Simulation summary

a single Zn adatom at an A step (with a square microfacet) of Au(111)
functional: RPBE
remark: the same calculation in r2SCAN+rVV10 missed its lab check on barriers
upper-terrace diffusion barrier (hopping): 0.088 eV
E_a for hopping along the step foot: 0.458 eV
step-edge crossing barrier for a downward hop, referenced to the adatom at the upper edge: 0.087 eV
E_ES (hopping), descent saddle relative to terrace saddle: -0.122 eV
exchange barrier for interlayer transport down the step, measured from the upper-edge site: 0.060 eV
Ehrlich–Schwoebel barrier for exchange (step-descent saddle energy minus terrace saddle energy): -0.149 eV

MoP (molybdenum phosphide) (P-6m2), vacancy-assisted K migration, on Mo's site, paired with a vacancy of Mo, rich limits set by the pure elements or spontaneous vacancies, ignoring other compounds
functional: r²SCAN
remark: this method missed its lab check; a structure wasn't relaxed in its final electronic state; an upper bound; diffusion in real samples may be far faster
Mo-rich activation energy for diffusion via equilibrium vacancies: 5.86 eV
P-rich activation energy for diffusion via equilibrium vacancies: 4.44 eV

transition state of the gas-phase oxidative addition Pt(acac)2 + CH3CH2I → Pt(C2H5)(acac)2I, singlet path; acac: acetylacetonate
functional: ωB97X-D3(BJ)
C-I distance (breaking bond): 2.51 Å
Mayer bond order (MBO) of the C–I bond being broken: 0.61
forming Pt–C bond length: 2.49 Å
Mayer bond order of the forming Pt-C bond: 0.37
forming Pt–I bond length: 2.56 Å
Mayer bond order of the forming Pt-I bond: 0.70

Al2O3 on the cation-terminated (001) face of In0.5Ga0.5As, O atom (bonded to 1 Al at 1.81 Å, 1 Ga at 1.97 Å and 1 In at 2.15 Å; 5.0 Å from the defect's centre; 0.2 Å into the amorphous Al2O3 from the interface) at an O vacancy (charge +2; at the interface) in a stack
functional: HSE
remark: one small model of the interface; the alloy is an ordered stand-in
ground-state intrinsic atomic orbital charge q_IAO of O: -0.82 e

PtSi (platinum silicide) (Pnma), mode I cleavage on (011), MnP-type structure, axes b < a < c, cut between atomic planes 1.03 Å apart, with Si outermost on both sides
functional: r²SCAN
remark: in r2SCAN the structure is unstable, or nearly so, even before it's strained
rigid decohesion energy at an opening of 0.15 Å: 0.126 J/m2
rigid decohesion energy at an opening of 0.3 Å: 0.405 J/m2
rigid decohesion energy at an opening of 0.45 Å: 0.744 J/m2
rigid decohesion energy at an opening of 0.6 Å: 1.087 J/m2
rigid decohesion energy at an opening of 0.8 Å: 1.501 J/m2
rigid decohesion energy at an opening of 1.05 Å: 1.900 J/m2

bare (10-10) face of AlN, C atom (bonded to O and Mo, and to N of the surface; C-O 1.29 Å, C-Mo 2.20 Å, C-surface N 1.44 Å) of intact adsorbed Mo(CO)6, coverage 1.08 per nm²
functional: PBEsol ΔSCF on r2SCAN+rVV10 geometries
remark: not checked against measurements; a bond of the surface opens; less sure, as electrons probably drifted into a level that the hole pulls down
C 1s XPS chemical shift vs. C bonded to O and Mo in gaseous molybdenum hexacarbonyl: -2.15 eV

Al-doped polar orthorhombic Hf0.75Zr0.25O2 (Pca2₁) with Al on 12.5% of cation sites and charge-compensating vacancies on 3.12% of O sites, stress-free, one quasi-random Hf21Zr7Al4O62 cell, uniform polarization reversal through the tetragonal structure
functional: HSE06 on r2SCAN+rVV10 geometries
remark: not checked against measurements; the tetragonal structure is distorted; the reversed state isn't stable
E_b to reach the tetragonal phase: 13.1 meV per formula unit

F interstitial defect in a-HfO2/a-SiO2 sandwiched by two TiN(001) electrodes with 1.7 excess O/nm², 2.6 Å inside the electrode from interface 1 (with the amorphous HfO2), 8.6×10¹³ per cm²
functional: HSE
remark: one site in one model; another form of the defect shifts it differently; only its sign was checked against measurements
electron Schottky barrier shift (positive if the effective work function rises): 0.00 eV

breaking of the Si-O bond in a cluster model of SiO2, SiF3-OSiH3, on reaction with OH⁻ in the aqueous phase, 4 further explicit waters, etchant at 1 mol/L, associative path
functional: ωB97M-V/SMD//B3LYP-D4
remark: this method missed its lab check; in ωB97M-V/SMD it lies below a neighboring minimum, so is no barrier from that side
free energy of the third transition state (2 hydrogen transfers) relative to the isolated reactants at 25 °C: -18.6 kJ mol⁻¹
free energy of the H-transfer transition state TS4 relative to the isolated reactants at 25 °C: -24.1 kJ mol⁻¹

RhAl (Pm-3m), Cu on Rh's site
functional: PBEsol on r2SCAN geometries
remark: not checked against measurements
dissolution energy of Cu with elemental bulk Cu and Rh as reference states: 2.02 eV

product complex of the gas-phase ligand exchange Zr(N(CH3)2)4 + SiH2Cl2 → Zr(N(CH3)2)3Cl + SiH2ClN(CH3)2, singlet
functional: ωB97X-D3(BJ)
r(Si–N) for the bond made in the reaction: 1.81 Å
Si-N MBO (bond formed on reaction): 0.82

amorphous In-Ga oxide (In:Ga = 1:2), O atom (of a hydroxyl; neighbours Ga at 1.95 Å (which has 5 O), Ga at 2.06 Å (5 O), In at 2.39 Å (6 O); H at 0.973 Å; 0.97 Å from the defect) at interstitial H (charge +1; as a hydroxyl; nearest metals Ga at 2.3 Å, Ga at 2.4 Å, In at 2.8 Å, Ga at 3.0 Å and Ga at 3.0 Å), 1 eV broadening, energy scale calibrated to ZnO's measured peak
functional: LAK with a full core hole on r2SCAN geometries
remark: such values missed their lab check; a learned potential made the glass
rising-edge energy at 0.25 Mb in the O K-edge absorption spectrum: 534.12 eV
centre of gravity of the oxygen K-edge X-ray absorption spectrum over 528–548 eV: 539.53 eV
1st peak energy in O K-XANES (of 2 peaks): 536.3 eV
hν at the 2nd of 2 O K-edge absorption maxima: 540.9 eV